Computed values

SevenNet-l3i5 (machine-learned potential) gives Na3Ag2F5 (I4/mmm) an E_form of -2.1 eV/atom.
MACE-MPA-0 (machine-learned potential) predicts that iron vanadate (No. 65) has an isotropic shear modulus μ (Hill approximation) of 77.64 GPa, a Hill-averaged Young's modulus of 201.4 GPa, a Voigt-Reuss-Hill Poisson ratio ν_VRH of 0.297, a longitudinal sound speed in the polycrystalline material of 7.743 km s⁻¹, a S-wave velocity of the polycrystalline material of 4.162 km s⁻¹ and an elastic Debye temperature θD of 630.9 K.
HSE06 gives a two-dimensional (2D) nanosheet of tungsten disulfide a calculated minimum vertical band gap of 2.469 eV.
MACE-MPA-0 (machine-learned potential) gives Sr4AgCuO8 (No. 12) a wavenumber of the lowest-lying optical phonon at the Brillouin zone centre (negative if imaginary) of 80.18 cm^-1.
PBEsol predicts that ordered Sn0.125Ge0.25Si0.625 (No. 156) ((0001)-plane biaxial strain: -0.8%) has a volume of 22 Å3/atom.
PBEsol gives Mn2Ni4MgSi (R-3m) a D_calc of 7.022 g/cm^3, an avg. NN distance rNN of 2.398 angstrom, a unit-cell parameter a of 4.042 angstrom, a c of 19.91 angstrom and an average nearest-neighbor distance at the 14-coordinate Mg site of 2.676 angstrom.
PBE gives GeSi2N4 (No. 74) ((001)-plane biaxial strain: +0.8%) a unit-cell parameter a of 5.668 angstrom, a unit-cell parameter b of 5.688 angstrom, a c of 7.921 angstrom, a D_calc of 4.807 g/cm^3, an avg. NN distance rNN of 1.844 angstrom and a minimum distance from Si to its nearest neighbors of 1.794 angstrom.
PBE gives Ru5Pt3Ag2 (No. 65) (-1.5% [100] uniaxial strain) a unit-cell parameter a of 3.817 angstrom, a unit-cell parameter b of 19.51 angstrom, a c of 4.025 angstrom, a D_calc of 14.47 g/cm^3, an avg. NN distance rNN of 2.696 angstrom and a minimum distance from Pt to its nearest neighbors of 2.719 angstrom.